KMg4Sb3 (P4/mmm), neutral Sb vacancy (8-fold site), 32-atom cell
functional: optB86b-vdW
remark: doubtful
total magnetization of the cell: 0.469 μ_B
largest atomic spin magnetic moment: 0.006 μ_B

ordered PbS0.625Se0.125Te0.25 (P2/m, No. 10), neutral vacant Pb site (next to 3 S, 2 Se and 1 Te), 32-atom cell, from the pure elements
functional: HSE06
remark: doubtful: it includes the strain energy of another functional's geometry
ΔE_f: 2.52 eV